Simulation summary

cubic Sr₃SbBr₃ (space group Pm-3m, #221), neutral Sb monovacancy (V_Sb), supercell size: 28 atoms by DFT (r2SCAN) => average outward relaxation of the first-neighbor shell around the defect -0.016 Å, largest host-atom relaxation distance 0.049 Å